Simulation summary

According to GGA-PBEsol, tetragonal Mo-Pd compound MoPd₄ [#87] has an elastic modulus C33 of 321.8 GPa, an elastic modulus C44 of 129.4 GPa, a Hill-averaged Poisson ratio of 0.321, a longitudinal sound velocity vl (polycrystalline) of 5.491 km s⁻¹, a vt (polycrystal) of 2.817 km s⁻¹ and a Debye temperature (elastic) of 385.2 K. At the GGA-PBEsol level, NaScTi2O6 [R3] shows a bulk modulus K of 149 GPa. According to MACE-MPA-0+D3(BJ) (machine-learned potential), orthorhombic ordered Ga₀.₅Al₀.₅BP₂ [#38] has a Hill shear modulus of 46.99 GPa, a Young's modulus (Voigt–Reuss–Hill average) of 121.2 GPa, a Hill-averaged Poisson ratio of 0.289, a theoretical Vickers hardness (Hv, empirical model) of 7.096 GPa, a longitudinal sound velocity vl (polycrystalline) of 6.887 km s⁻¹ and a vt (polycrystal) of 3.751 km s⁻¹. According to PBEsol+D3(BJ), trigonal ordered K₀.₅Na₀.₅CuSe [#164] has a CBM effective mass of 0.07 m₀. According to PET-OMat-S (machine-learned potential), rhombohedral Ni-Al compound NiAl₄ [#166] (remark: without LO-TO splitting) has a highest-frequency Γ mode without LO–TO splitting of 348 cm-1. According to BLYP, orthorhombic ordered Ba₀.₂₅Sr₀.₅Ca₀.₂₅Te [#65] has a mean atomic volume of 40.2 Å³ per atom. According to MACE-MPA-0 (machine-learned potential), rhombohedral Al₅Ga₂As₄Sb₃ [#160] has a Hill shear modulus of 27.83 GPa, a Young's modulus (Voigt–Reuss–Hill average) of 72.48 GPa, an elastic modulus C11 of 103.6 GPa, an elastic modulus C12 of 40.63 GPa, an elastic modulus C13 of 35.96 GPa and an elastic modulus C33 of 118.0 GPa. At the GGA-PBEsol level, trigonal Ba-La compound BaLa [#164] shows a mean atomic volume of 43.7 Å³ per atom. At the vdW-DF3-opt2 level, Ge3Si [Pmma] (-1.5% biaxial strain in the (010) plane) shows a strain energy per atom of 5.392 meV atom⁻¹ and a mean in-plane stress σ∥ (positive = tensile) of -2.589 GPa. According to r²SCAN+D3(BJ)-ATM, Rb2CdF4 [I4/mmm] (-0.8% biaxial strain in the (001) plane) has a lowest q = 0 optical phonon frequency ν_opt (minus sign if imaginary) of 62.14 cm-1, an orientationally averaged electronic relative permittivity εr,∞ of 2.172, a long-wavelength refractive index n∞ averaged over polarisation directions of 1.474 and a linear birefringence (e-ray index minus o-ray index) of -0.002. At the sX-LDA level, trigonal magnesium cadmium antimonide MgCd₂Sb₂ [#164] shows a computed energy band gap of 0.00 eV. According to GGA-PBEsol, monoclinic indium gallium aluminum arsenide InGaAlAs₃ [#8] has a bulk modulus K of 65 GPa.